First-principles data

compound  space group  system  method  result
ScHfNi  Pnma, No. 62  (001)-oriented surface, 3.8 Å slab  PBEsol  electronic density of states near the Fermi level (within about 0.2 eV) 1.378 states/eV per atom
Ti₂Co₂NiSi₄  P3̄m1, No. 164  (112̄0)-oriented surface, 7.6 Å slab  HSE06  electronic density of states near the Fermi level (within about 0.2 eV) 0.425 states/eV per atom
IrNi4  -  (100) film, about 8 Å thick ({310} on the underlying cubic axes), with Cu for the outermost Ni  PBEsol  electronic density of states near the Fermi level (within about 0.2 eV) 1.562 states/eV per atom; spin polarization near EF -18.20 %; largest single-site spin moment (m_max) 0.620 Bohr magnetons
Sc4Pd2AgIn  R-3m  (10-10) surface, 5.5 Å film  r2SCAN  electronic density of states near the Fermi level (within about 0.2 eV) 0.757 states/eV per atom
Ca₂Au₂Zn  P4/mbm, No. 127  -  sX-LDA  electronic density of states near the Fermi level (within about 0.2 eV) 0.460 states/eV per atom
PtFeO2  R-3m  (11-20) surface, 6.9 Å film  HSE06  electronic density of states near the Fermi level (within about 0.2 eV) 0.131 states/eV per atom; spin polarization near EF -55.80 %; largest single-site spin moment (m_max) 4.112 Bohr magnetons
MgY₄Zn₂Al  R3̄m, No. 166  (101̄0)-oriented surface, 7.3 Å slab  PBEsol  electronic density of states near the Fermi level (within about 0.2 eV) 1.095 states/eV per atom
NiAs-type CoS  P63/mmc  (10-10) surface, 11.4 Å film  r2SCAN+rVV10  electronic density of states near the Fermi level (within about 0.2 eV) 0.703 states/eV per atom